DFT results

[binary-encounter-Bethe (BEB) theory on Hartree-Fock orbitals with an ωB97M-V threshold] gaseous BCl2(OSiMe3), name: dichloro(trimethylsiloxy)borane (remark: not checked against measurements): electron collisional ionisation rate coefficient in a Maxwellian plasma with kT_e = 2 eV = 2.7e-16 m³/s, electron collisional ionisation rate coefficient in a Maxwellian plasma with kT_e = 3 eV = 2.8e-15 m³/s, electron collisional ionisation rate coefficient in a Maxwellian plasma with kT_e = 5 eV = 2.2e-14 m³/s, electron collisional ionisation rate coefficient in a Maxwellian plasma with kT_e = 10 eV = 1.3e-13 m³/s